crystal	space group	method	result
trigonal Ba3FeTa2O9	P-3m1, #164	PBEsol	magnetic moment per atom 0.3 μB per atom
monoclinic AgAuIn2O4	P2/m, #10	OFR2	conduction-band effective mass 0.84 m_0